Simulation summary

crystal & symmetry & case & method & remark & result \\
\hline
InF₃ bulk & R-3c & etch reaction InF3(s) + 2 CO(g) → InF3(CO)2(g) & RPBE//r2SCAN+rVV10 & only r2SCAN+rVV10 has a lab check's verdict & overall energy of reaction per atom etched 1.42 eV \\
monoclinic HfO2 & P21/c & F on O's site next to interstitial F, charge 0, on the O site with 3 Hf at 2.04 to 2.14 Å, atom: Hf with 6 O at 2.04 to 2.29 Å and 2 F at 2.27 to 2.47 Å, 2.3 Å from the defect & PBEsol ΔSCF on r2SCAN geometries & such values missed their lab check, which had only other elements; the frozen core may make Hf's shifts 10 to 20% too large & Hf 4f core-electron binding energy shift (ΔCEBE) relative to the pristine lattice 0.54 eV \\
Hdmpd adsorbed on Ru(10-15) & - & Hdmpd: 2,4-dimethyl-1,3-pentadiene & optB88-vdW//rev-vdW-DF2 & the same calculation in rev-vdW-DF2 missed its lab check & adsorbate binding energy (negative = attractive) -3.18 eV; ΔE_form (ref. CH₄(g) and H₂(g)) 3.17 eV \\
a-SiO₂ slab with 4.1 surface OH per nm² & - & reaction O-[C5H13O2Si]* + MoCl5 → O-MoCl4* + [C5H13O2Si]Cl at a full inhibitor layer of trimethoxy(propyl)silane (bound by Si(nPr)(OMe)3 + H* → SiC5H13O2* + CH4O; 2.8 per nm²), cell footprint 1.45 nm², gas pressure set to 10 Pa & transition-state theory on optB88-vdW//r2SCAN+rVV10 & not checked against measurements; an unconfirmed saddle; one patch of a glass that a learned potential made; the separated products may be too high; the slab has a lower form; with estimated vibrations & lg(r_net / s⁻¹) per site, competing pathways excluded, T = 250 °C -17.2; lg(r_net / s⁻¹) per site, competing pathways excluded, T = 400 °C -13.5; lg(r_net / s⁻¹) per site, competing pathways excluded, T = 550 °C -11.1 \\
RuSi & Pm-3m & free-standing 0.73 nm thick (100) film, 5 atomic layers, both faces Si-terminated, 300 K, current along [010] & PBEsol on rescaled r2SCAN geometries & not checked against measurements & ballistic Landauer conductance per unit width at μ − E_F = -0.2 eV 8.39 G₀/nm; ballistic Landauer conductance per unit width at μ − E_F = -0.1 eV 9.07 G₀/nm; ballistic Landauer conductance per unit width at μ − E_F = +0.1 eV 8.21 G₀/nm; ballistic Landauer conductance per unit width at μ − E_F = +0.2 eV 7.91 G₀/nm \\
gas-phase reaction MoH4 → MoH3 + H & - & - & PBE0-D3(BJ) & not checked against measurements & bond dissociation enthalpy at 298 K 233.8 kJ/mol; ΔrS(298 K, 1 bar) 123 J/(mol K) \\
interstitial H in amorphous In-Ga-Zn-O with an In:Ga:Zn atomic ratio of 4:1:1 & - & mean value over the sites & DD-PBE0 + transition-state theory with r2SCAN prefactors & a learned potential made the glass; not checked against measurements; in r2SCAN it would probably ionise first at some sites & log10 rate constant (s⁻¹) at 100 °C for M–H → M′–H transfer over the lowest barrier, q = -1 1.4; log10 rate constant (s⁻¹) at 250 °C for M–H → M′–H transfer over the lowest barrier, q = -1 4.7; log10 rate constant (s⁻¹) at 400 °C for M–H → M′–H transfer over the lowest barrier, q = -1 6.6 \\
aqueous complexation equilibrium Cu(C₃H₄N₂)(H₂O)₂⁺ + C₃H₄N₂ = Cu(C₃H₄N₂)₂⁺ + 2 H₂O & - & ligand, in any protonation state: imidazole & r2SCAN-D4/SMD//B3LYP-D4 with no outer waters & the same calculation in ωB97M-V/SMD missed its lab check; the method's mean absolute error on like measurements is 8.8 log units & common logarithm of the equilibrium binding constant at 25 °C 7.8 \\
bare TiN(100) & - & F atom (in F5Mo; bonded to Mo, and to Ti of the surface; one of 4 alike) of the adsorbed product of the step MoF6 → MoF5* + F*, coverage 0.86 per nm² & r2SCAN ΔSCF on r2SCAN+rVV10 geometries & not checked against measurements; the program warned about the relaxation's electronic state; may be in another magnetic state; the product may have lower forms & F 1s CLS in the initial-state approximation, relative to F bonded to Mo in gas-phase MoF₆, after addition of the adsorbate-free slab's work function -3.42 eV \\
the reaction Rh(acac)(cod)* → Rh(cod)* + acac* on Rh(111) precovered with 10.2 H per nm² & - & 1.57 nm² cell, acac: acetylacetonate, cod: 1,5-cyclooctadiene & rev-vdW-DF2 & DFT didn't follow the whole path & d_TS(Rh-O), breaking bond 2.32 Å; transition-state imaginary-mode wavenumber with immobile slab atoms, sign dropped 58 cm⁻¹; net Bader charge on the adsorbate in the activated complex -0.27 e; ZPE(TS) − ZPE(reactant state) -0.05 eV \\
F on O's site in amorphous InGaZnO4 & - & at an O site originally bonded to Ga at 1.84 Å, Zn at 1.96 Å, In at 2.19 Å & DFT-r2SCAN & a learned potential made the glass; not checked against measurements; one site in one model & ΔE for filling V_O with ½F₂ (q = 0 → +1, E_F = E_CBM, negative if favorable) -5.22 eV; ΔE for filling V_O with ½F₂ (q = +2 → +1, E_F = E_CBM, negative if favorable) -4.24 eV \\
bare Cu(111) & - & Cl atom (bonded to 3 Cu of the surface) of reacted Si2Cl6 (split into Cl5Si2 (on Cu) and Cl (on Cu)), coverage 1.14 per nm² & RPBE ΔSCF on r2SCAN+rVV10 geometries & not checked against measurements; other products may be lower & chemical shift of the chlorine 2p3/2 binding energy relative to chlorine bonded to silicon in Si₂Cl₆ vapour, corrected by adding the work function of the adsorbate-free surface -3.38 eV \\
H₂* + F* → HF* + H* on Ir(111) & - & - & RPBE//rev-vdW-DF2 & not checked against measurements & energy of reaction with all species adsorbed separately -0.93 eV \\
the gas-phase reaction RhCl(PF3)2 + H2 → RhH(PF3)2 + HCl & - & - & CCSD(T)//PBE0-D3(BJ) & not checked against measurements & ΔH_298K for the reaction 88.0 kJ/mol \\
surface-bound PF₃ on silicon-terminated NiSi₂(111) & - & - & r2SCAN+rVV10//rev-vdW-DF2 & the same calculation in rev-vdW-DF2 missed its lab check & adsorbate binding energy (negative = attractive) -0.34 eV; reaction energy to form it from the gases HF, PH₃ and H₂ -1.74 eV \\
zinc-blende gallium(III) arsenide & - & nickel dopant on a gallium site, charge state -1, 2 unpaired electrons, free-carrier scattering neglected & r2SCAN + T-matrix and Boltzmann transport & this method missed its lab check on dopants that give free carriers; the defect's scattering is probably a little low; leaves out scattering by the defect's spin or reorientation & lattice thermal conductivity (LTC) with 1 × 10^17 defects/cm^3 at room temperature 42.4 W/(m·K); lattice thermal conductivity at room temperature for a defect concentration of 1 × 10¹⁸ cm⁻³ 41.0 W/(m·K); κ_ph (T = 300 K, n_def = 1 × 10¹⁹ cm⁻³) 34.7 W/(m·K); lattice thermal conductivity at room temperature for a defect concentration of 1 × 10²⁰ cm⁻³ 21.5 W/(m·K); phonon thermal conductivity at room temperature and a defect density of 1 × 10²¹ cm⁻³ 8.12 W/(m·K) \\
the aqueous equilibrium [Pb(H2O)6]²⁺ + HPO4²⁻ ⇌ [Pb(HPO4)(H2O)3] + 3 H2O & - & ligand, in any protonation state: phosphate & r2SCAN-D4/SMD//B3LYP-D4 with 12 explicit outer waters & the same calculation in ωB97M-V/SMD missed its lab check; the method's mean absolute error on like measurements is 1.9 log units & common logarithm of the equilibrium binding constant at 25 °C 5.1 \\
a Si dangling bond (backed by three O) near the interface of SiO2 on Si(001) (model 4) & - & 3.8 Å into the amorphous SiO2 from interface 1, total charge 0, reaction: Si• + H2 → Si-H + H & DFT-r2SCAN & one path at one site in one model; the same calculation in HSE06 missed its lab check & E_IS relative to neutral DB + H₂(g) 0.10 eV; apparent activation energy relative to the separated neutral dangling bond and gas-phase H₂ 0.50 eV; energy of the reaction-path end point relative to the neutral dangling bond and H₂ at infinite separation 0.39 eV; ΔE of reaction, isolated reactants to isolated products 0.39 eV \\
aqueous [WOF₄(OH)]⁻ ion & - & singlet octahedral complex & B3LYP-D4/C-PCM with no outer waters & - & O–H distance for the bond involving the most positive hydrogen atom 0.973 Å; zero-point vibrational energy 64.3 kJ/mol; CN of W 6 \\
oxygen vacancy near the a-SiO₂/a-InGaZnO₄ interface (model 2) & - & d = 3.0 Å from interface 2 into a-SiO₂, local coordination 2 × Si & HISS & one site in one model; one charge is only metastable; the same calculation in HSE06 missed its lab check & ε(+2/+1) − E_VBM, a-InGaZnO₄ 4.17 eV \\
titanium diboride & P6/mmm, no. 191 & Si impurity, Δμ_i ≤ 0 and vacancy E_f ≥ 0 as the only bounds on the rich limits, no limits from other compounds & optB86b-vdW on r2SCAN geometries & the same calculation in r2SCAN missed its lab check; may not be converged with the cell's size; this route is in doubt & Ti-rich equilibrium activation enthalpy of diffusion via V_Ti, with its most stable site as the zero of energy 14.01 eV; equilibrium E_a for Ti-vacancy-assisted diffusion from the ground-state site, B-rich 6.08 eV \\
diamond cubic Si & Fd-3m & Ag on Si's site next to interstitial H, charge +1, spin 1/2, about C1 symmetry, nucleus: H with 1 Si at 1.55 Å and 1 Ag at 1.77 Å, part of the defect, 2.97 Å from the atom with the most spin & PBEsol on HSE06 geometries & - & ¹H isotropic hyperfine coupling constant -4.43 MHz; ¹H anisotropic hyperfine constant b (A∥ = a + 2b) 2.14 MHz; Voronoi spin population of the atom 0.023 electrons \\
gas-phase dissociation Mo(iPrCp)2H2 → Mo(iPrCp)2H + H & - & - & r2SCAN-D4//ωB97X-D3(BJ) & not checked against measurements & bond dissociation energy D_0 2.78 eV \\
free-standing ZrO₂ slab (parent phase: polar orthorhombic Pca21, orientation: (111), cation layers: 10) & - & polar c axis, OH⁻ groups added to the positive face and H⁺ ions to the negative face, 1 of each per 46 Å² surface cell & r2SCAN+rVV10 & not checked against measurements & cation layer 1–2 spacing (numbering from the +P face) 2.976 Å; cation layer 2–3 spacing (numbering from the +P face) 2.958 Å; cation layer 3–4 spacing (numbering from the +P face) 2.962 Å; cation layer 4–5 spacing (numbering from the +P face) 2.964 Å; cation layer 5–6 spacing (numbering from the +P face) 2.965 Å; cation layer 6–7 spacing (numbering from the +P face) 2.964 Å \\